rev-vdW-DF2 run on adlayer of TaCp on Al-terminated Al3Ta(110), periodic surface cell of 1.86 square nanometres (remark: lies above a mixture of thinner and denser layers in rev-vdW-DF2; the program warned about an electronic state) finished: surface work function at 3.2 adsorbates/nm² = 3.63 eV, mean Bader charge per adsorbate at 3.2 per nm² = -0.30 e
B3LYP-D4/C-PCM run on Si(GeH₃)₂(SiH₃)-H(aq), reactant, before attack at the bond written as a dash finished: length of the Si–H bond to the leaving group = 1.490 Å
B3LYP-D4/C-PCM run on silicon nitride cluster model Si(NH₂)₂F-NHSiH₃ in the second intermediate state of its Si–N bond-breaking reaction with aqueous HF₂⁻, 2 further explicit waters, etchant at 1 mol/L, associative path; at this point: adduct finished: length of the Si–N bond to the leaving group = 1.725 Å
HSE06 ΔSCF on r²SCAN geometries run on amorphous In-Ga-Zn oxide (In:Ga:Zn = 2:3:1), Ga atom (neighbours O at 1.84, 1.86, 1.87, 1.88 and 2.14 Å; nearest metal Zn at 3.05 Å; 2.36 Å from the defect) at interstitial H (charge +1; as a hydroxyl; nearest metals Ga at 2.4 Å, In at 2.4 Å, Zn at 2.5 Å, Ga at 2.6 Å and Ga at 2.9 Å) (remark: not checked against measurements; a learned potential made the glass; without the cell's charged background, about 0.2 eV higher per unit of positive charge) finished: Ga 2p XPS binding energy shift vs. the mean over Ga atoms in the defect-free film = 0.12 eV
r²SCAN+rVV10 run on (0001)-oriented 4H-SiC whose topmost Si atoms each carry one OH, etch step (*C)3Si(OH) + HF(g) + H2O(g) → (*C)3SiF + H2O(g) + H2O(g) (HF replacing OH, with H2O as the proton's relay), lateral cell size: 0.98 nm² (remark: on the hexagonally stacked one of this polytype's two terraces) finished: change in outward dipole moment per cell after the reaction step and removal of any gaseous product, relative to the surface before the step = -0.06 e Å
LDA run on perovskite CaTiO₃:La,N (1 La_Ca + 1 N_O per 8 f.u.), lowest-energy configuration found, zero stress, space group P1, pseudocubic axes with a ≤ b ≤ c (remark: the same calculation in r2SCAN+rVV10 missed its lab check; functionals disagree on how polar it is; the cell is polar, so this may be a frozen ferroelectric's response) finished: soft-mode frequency along the a axis = 148 1/cm, soft-mode frequency (E ∥ b) = 95 1/cm, soft-mode frequency along the c axis = 68 1/cm, soft-mode dielectric strength normalised to the sum over all polar phonons (E ∥ a) = 0.21, soft-mode share of the b-axis lattice permittivity = 0.13, soft-mode dielectric strength normalised to the sum over all polar phonons (E ∥ c) = 0.57
r²SCAN+rVV10 run on dimerized Si(100) (2×1) with a monolayer of H, one on each dimer atom, surface Si atom (bonded to H and 2 Si, and to F of the adsorbate; 0.1 Å above the adsorbate-free surface's top heavy atom) beside reacted hexafluorobutadiene (split into C4F5 (on Si) and F (on Si)), coverage = 0.85/nm2 (remark: other products may be lower) finished: r(Si-H) = 1.49 Å, min. Si-Si bond distance = 2.34 Å, Si-Si bond length (max) = 2.35 Å, r(Si_surf–F_ads) = 1.61 Å
r²SCAN+rVV10 run on α-quartz SiO2(0001) with 9.7 geminal silanols per nm², after replacing 0.7 OH per nm² by Cl, 1.44 nm² cell finished: change in vacuum level on surface modification, aligned to the potential in the slab interior = -0.01 eV
detailed balance with unit sticking on rev-vdW-DF2 run on Al(N,N'-diisopropylacetamidinato)(C₂H₅)₂ on Al/Co-terminated CoAl(110), iPr-amd: N,N'-diisopropylacetamidinate (remark: this method missed its lab check on binding energies; some starts fell apart, so it may be short-lived) finished: log10(k_des/s⁻¹) at 200 °C = 6.3, log10(k_des/s⁻¹) at 300 °C = 8.9, log10(k_des/s⁻¹) at 400 °C = 10.7
HSE06 on r²SCAN+rVV10 geometries run on polar orthorhombic (Pca21) HfO2 with Ca on 3.12% of the cation sites and compensating vacancies on 1.56% of the O sites, (111) film at -2% biaxial strain, one quasi-random Hf31CaO63 cell, uniform polarization reversal through the tetragonal structure (remark: the tetragonal structure is no minimum here, so the path may pass by others) finished: calculated E_gap (at the transition state) = 5.47 eV
RPBE//rev-vdW-DF2 run on SiCl₄ adsorbed on the Si-terminated Mo₃Si(110) surface (remark: the same calculation in rev-vdW-DF2 missed its lab check) finished: chemisorption or physisorption energy (negative if bound) = 0.30 eV, energy of formation from HCl(g), SiH₄(g) and H₂(g) = -2.45 eV
PBE0-D3(BJ) on r²SCAN+rVV10 geometries run on organosilicate glass (SiCOH) with CH3/Si = 1 (Si₂₂C₂₂O₃₃H₆₆ model), one CO molecule (remark: not checked against measurements; the glass is a bond-switching model; may be too low, as a cell with no path isn't counted; in some cells a lower path may be missing, or the top is approximate, as no saddle converged, or what the saddle joins is unconfirmed) finished: energy barrier for permeation from the gas phase to the highest saddle point on the most favourable path through the glass, median across 4 simulation cells = 0.16 eV, median diffusion activation energy E_D (4 cells, maximum along the most favourable pathway through the glass, measured from the most stable site) = 0.40 eV
r²SCAN ΔSCF run on zinc-blende Si₀.₅Ge₀.₅, Rh_{Si} center, an ordered alloy, charge +1, atom: Rh with 4 Ge at 2.39 Å, part of the defect (remark: such values missed their lab check, which had only other elements; the reference defect: metastable, as the same atoms form a lower defect; one k-point can split like atoms by about 0.3 eV) finished: Rh 3d BE shift due to initial-state effects, relative to the Rh-on-Si defect at q = -1 = 1.06 eV
LAK on r²SCAN geometries run on a-Ga-Zn-O (cation ratio Ga:Zn = 2:1), Ga atom (neighbours O at 1.85, 1.85, 1.86 and 1.87 Å; nearest metal Zn at 2.82 Å; 7.81 Å from the defect) at an O vacancy holding one H (charge 0; as H on metal; the missing O was bonded to 2 Ga and 1 Zn; nearest metals Ga at 1.9 Å, Ga at 2.0 Å, Zn at 2.1 Å, Ga at 2.6 Å and Zn at 3.1 Å) (remark: a learned potential made the glass; this form is never the stable one in HSE06) finished: site-projected s spin magnetisation (PAW sphere) = 0.004 electrons, p-electron spin moment of the atom within its PAW sphere = 0.005 electrons, net spin of d character in the atom's projector augmented-wave sphere = 0.001 electrons
HSE06 on r²SCAN geometries run on a-Ga-Zn-O (cation ratio Ga:Zn = 1:2), O atom (bonded to 1 Ga and 3 Zn; 2.73 Å from the defect) at interstitial H (charge +1; as a hydroxyl; nearest metals Ga at 2.4 Å, Zn at 2.4 Å, Zn at 2.4 Å, Zn at 2.7 Å and Zn at 2.9 Å) (remark: such values missed their lab check; a learned potential made the glass; includes a lasting rearrangement of the glass) finished: oxygen-17 quadrupolar coupling C_Q = 3.67 MHz
r²SCAN run on amorphous In-Ga oxide (In:Ga = 3:1), In atom (with a share of the trapped electrons; neighbours O at 2.09, 2.26, 2.29 and 2.35 Å; nearest metal Ga at 2.75 Å; 3.53 Å from the defect) at interstitial H (charge -1; as a hydroxyl; nearest metals In at 2.6 Å, Ga at 2.8 Å, Ga at 2.8 Å, In at 2.9 Å and Ga at 3.0 Å) (remark: a learned potential made the glass; it may ionize in a larger cell; metals trap two of the electrons, and in HSE06 such forms are almost never as stable as charge +1) finished: increase in s-electron count within the atomic sphere relative to the same atom without the defect = 0.14
RPBE run on tetragonal Ru₂Al₃ (space group #139), W_{Ru} center (remark: not checked against measurements) finished: relative formation energy of W (most stable site = 0) under extreme Ru-rich conditions, at which a native defect forms at no energy cost = 3.57 eV, relative formation energy of W (most stable site = 0) under extreme Al-rich conditions, at which a native defect forms at no energy cost = 0.10 eV, defect formation energy relative to the lowest-energy W site, with chemical potentials halfway between their extremes = 1.83 eV
HSE06 on r²SCAN geometries run on phosphorus-doped germanium (Fd-3m) with a substitutional dopant concentration of 3.4×10²⁰ cm⁻³ (0.781 at.%), non-SOC calculation, ordered array of neutral impurities, host at its undoped r2SCAN lattice constants, conduction band edge defined at L (remark: not checked against measurements; the band edge that is followed isn't the host's outermost in this method) finished: calculated band gap of the pristine host = 0.736 eV
r²SCAN on r²SCAN+rVV10 geometries run on SiOCN (amorphous, 11 at% H, model formula Si₄₀O₄₀N₁₈C₁₀H₁₄), one Xe atom, lowest-energy interstitial site of one cell, centre 2.95 Å from the nearest pristine host atom, shortest contact with the host Xe···H 2.97 Å (remark: not checked against measurements; the glass is a bond-switching model) finished: solution energy (relative to the free gas, negative if bound) = -0.10 eV
r²SCAN on PBEsol geometries run on cubic HfN (hafnium mononitride) (space group #225), random substitution of nitrogen by oxygen, 2.9 defects per 100 lattice sites, i.e. 6% of the N sublattice finished: electronic density of states at the Fermi energy, N(E_F) = 0.28 states/(eV atom)
LDA run on wurtzite GaN with B on 4.17% of the cation sites, (0001) film at +1% biaxial strain, one quasi-random Ga46B2N48 cell (remark: the same calculation in HSE06 missed its lab check) finished: calculated E_gap (counting any defect levels) = 2.17 eV
HSE06 ΔSCF on r²SCAN+rVV10 geometries run on hydroxylated monoclinic HfO₂(1̄11) surface (2.3 terminal OH/nm², 2.3 bridging OH/nm²), C atom (in C6H18N3Zr; bonded to 3 H and N; one of 6 alike) of the adsorbed product of the step O-H* + Zr(NMe2)4 → O-Zr(NMe2)3* + HNMe2, coverage = 0.76/nm2 (remark: not checked against measurements; the product may have lower forms) finished: binding-energy shift of the C 1s photoelectron peak relative to the C site bonded to 3 H and N in the gas-phase TDMAZ precursor = -0.27 eV
HSE06-D3(BJ)//r²SCAN+rVV10 run on HfOF₂ in the amorphous phase, ligand transfer F* + SiCl4 → Cl* + SiFCl3, which hands Cl to a top Hf atom (originally bonded to 6 F), in-plane supercell area: 1.39 nm2 (remark: not checked against measurements; one site of one small amorphous model) finished: adsorption energy before reaction (negative if bound) = -0.68 eV, net reaction energy including product desorption, relative to the separated reactants = -0.20 eV, ΔE from separated reactants to adsorbed products, prior to desorption = -0.69 eV, E_des(product) = 0.49 eV, ΔE (separated reactants → separated products, most stable surface structure found) = -0.27 eV
ωB97M-V//ωB97X-D3(BJ) run on gas-phase dissociative ionization e⁻ + Ta(OEt)5 → Ta(OEt)4 + OEt⁺ (rearranged) + 2 e⁻ (remark: not checked against measurements) finished: thermodynamic threshold energy at 0 K = 10.71 eV
r²SCAN run on non-crystalline Ga₂O₃, O vacancy (charge +1; the missing O was bonded to 3 Ga; nearest metals Ga at 1.9 Å, Ga at 2.3 Å, Ga at 2.5 Å, Ga at 2.7 Å and Ga at 2.9 Å) (remark: not checked against measurements; a learned potential made the glass; the structure isn't a minimum in HSE06; this form is never the stable one in HSE06) finished: rms width of the whole ESR spectrum from In, Ga and H hyperfine coupling = 114.7 mT, rms width of the whole ESR spectrum from In, Ga and H hyperfine coupling with the dominant nucleus omitted = 7.2 mT, participation ratio P of the spin distribution (~180-atom cell, whole cell = 1) = 0.026
r²SCAN + a Boltzmann size-effect model run on cubic Pt₇Cu (space group #225), (111)-oriented single crystal, current in the (111) plane at 90° to [101̄], completely diffuse boundary scattering at the surfaces (remark: not checked against measurements; its bulk resistivity comes from a calculation that missed its lab check) finished: thin-film resistivity at 295 K and 5 nm thickness = 13.2 μΩ cm, thin-film resistivity at 295 K and 10 nm thickness = 11.6 μΩ cm, thin-film resistivity at 295 K and 20 nm thickness = 10.8 μΩ cm
HISS run on complex of hydrogen with a Ge dangling bond (back-bonded to 2 Ge + 1 O) in the near-interface region of SiO₂ on Ge(001), Ge side of interface 1, d = 0.6 Å (remark: one site in one model; shallow levels aren't counted; a lower structure may be missing) finished: Fermi-level-independent charge state within the band gap of Ge = 0.00 e
r²SCAN+rVV10 run on glassy Y₂Si₂O₇, reaction Y-O + H2O → Y-OH + H-O of one molecule with one Y-O bond, at one 2.26 Å bond picked for a low product, with the attacked Y bonded to 8 O, and the leaving O to 1 Si and 2 Y at angles of 98° and 141° to the bond (remark: this method missed its lab check on reaction energies; a learned potential made the glass; other bonds change too; the search is unsure in glasses with a metal; the attacked bond doesn't fully break) finished: reaction energy relative to the gas-phase molecule and the pristine glass (negative = exothermic) = -1.73 eV
r²SCAN run on asymmetric 61.9° grain boundary (1 -5 5)/(-7 -1 1) (Σ17) in fluorite PtAl2 (remark: may depend on the cell's size) finished: excess volume divided by interface area, δV = -0.33 Å, min. Al-Al interatomic distance, d_min = 2.66 Å, shortest Al-Pt contact = 2.43 Å, min. Pt-Pt interatomic distance, d_min = 2.98 Å
transition-state theory on rev-vdW-DF2//r²SCAN+rVV10 run on clean (100) surface of TiN, reaction [C4H9S]* + Mo(NtBu)2(NMe2)2 → NMe2* + [C4H9S]Mo(NtBu)2(NMe2) (Mo(NtBu)2(NMe2)2 = bis(tert-butylimido)bis(dimethylamido)molybdenum) at a full inhibitor layer of butanethiol (bound by BuSH → C4H9S* + ½ H2; 5.6 per nm²), less one molecule per cell,, A = 1.78 nm², P = 10 Pa (remark: not checked against measurements; from a constrained structure, not a true saddle; its electronic state is in doubt; the final products' energy is unknown; the reference layer relaxed to a lower form; with estimated vibrations) finished: log10 of the net rate per site in s⁻¹ at 150 °C, ignoring competing reactions = -74.6, log10 of the net rate per site in s⁻¹ at 250 °C, ignoring competing reactions = -61.7, log10 of the net rate per site in s⁻¹ at 350 °C, ignoring competing reactions = -53.0
HSE06 on r²SCAN geometries run on amorphous In-Ga-Zn-O (In:Ga:Zn = 2:2:1), O atom (of a hydroxyl; neighbours Zn at 2.09 Å (which has 4 O), In at 2.16 Å (6 O), Zn at 2.18 Å (6 O); H at 0.977 Å; 0.98 Å from the defect) at interstitial H (charge +1; as a hydroxyl; nearest metals Zn at 2.4 Å, Zn at 2.6 Å, In at 2.7 Å, In at 2.7 Å and In at 2.8 Å) (remark: such values missed their lab check; a learned potential made the glass) finished: oxygen-17 quadrupolar coupling C_Q = -5.55 MHz, quadrupolar asymmetry parameter η_Q = 0.57
LAK ΔSCF on r²SCAN geometries run on a-InGaZnO₄ (cooling rate 3 K/ps), nearest metal to an H on metal at an O vacancy holding one H (charge -1; with two electrons trapped on metals) (remark: not checked against measurements; a learned potential made the glass; without the cell's charged background, about 0.2 eV higher per unit of positive charge; most sites may ionize in a larger cell; most sites are probably less stable than at charge +1) finished: ΔE_B(In 3d) relative to the In average in the defect-free film (mean of 5 sites where the atom is In) = -0.17 eV, lower end of the range of In 3d binding-energy shifts ΔE_b at 5 In sites (zero at the In mean of the film without defects) = -0.57 eV, In 3d BE shift vs. the defect-free film's In mean (highest of 5 sites occupied by In) = 0.23 eV